DFT results

compound; system; method; remark; log10 of the equilibrium fractional coverage by the intact molecule, ignoring reactions (250 °C)
β-Si3N4(0001) with 6.0 OH and 6.0 NH per nm²; tetrakis(dimethylamido)molybdenum adsorbed, 1.50 nm² cell, gas at 10 Pa; transition-state theory on ωB97M-V//r2SCAN+rVV10; "not checked against measurements; the slab has a lower form"; -6.0